r2SCAN gives orthorhombic Mg-Cu-Al compound Mg<sub>2</sub>Cu<sub>2</sub>Al [Immm] a copper 3d density of states at the Fermi energy per eV per copper atom of 0.072 and an aluminum 3p density of states at the Fermi energy per eV per aluminum atom of 0.49.

r2SCAN gives triclinic zinc indium fluoride (ZnInF<sub>4</sub>) [P1] a C<sub>45</sub> of -8.1 GPa, a C<sub>46</sub> of 0.4 GPa and a C<sub>56</sub> of -1.3 GPa.

r2SCAN predicts that tetragonal Ta<sub>2</sub>Ru<sub>5</sub>B<sub>2</sub>As [P4/mbm] has a volume-normalised absorption cross-section of a small spherical particle in water over 400–700 nm of 7.3 μm²/μm³ and a volume-normalised absorption cross-section of a small spherical particle in water over 700–1350 nm of 2.9 μm²/μm³.

r2SCAN+rVV10 gives tetragonal thallium gallium iodide (TlGa<sub>2</sub>I<sub>3</sub>) [I4/mmm] an average volume per atom of 37.3 A^3/atom.

r2SCAN+U shifted to the HSE06 gap predicts that monoclinic Fe<sub>7</sub>Si<sub>4</sub>O<sub>16</sub> [P2<sub>1</sub>/c] has a long-wavelength index of refraction of 1.91, an electronic dielectric constant of 3.63, a refractive index at 589 nm of 1.95, a long-wavelength birefringence of 0.020, a birefringence at 589 nm of 0.051 and a photon energy hν at the 1 per micron onset of direct absorption of 2.04 eV.

HSE06 gives alpha-BiTaO<sub>4</sub> a calculated energy band gap of 4.47 eV. In experiments on BiTaO4 (phase not stated), the band gap is 2.6 eV.

r2SCAN+rVV10 predicts that Y4ZnTe3 [Cmmm] has a C<sub>11</sub> of 107 GPa, a C<sub>12</sub> of 20.3 GPa, a C<sub>13</sub> of 65.7 GPa, a C<sub>22</sub> of 140 GPa, a C<sub>23</sub> of 17.2 GPa and a C<sub>33</sub> of 106 GPa.

r2SCAN gives monoclinic Ti-Ni-Pt compound Ti<sub>2</sub>Ni<sub>3</sub>Pt<sub>4</sub> [C2/m] a minimum Ti–Ni interatomic distance of 2.56 angstrom and a minimum Ni–Pt interatomic distance of 2.61 angstrom.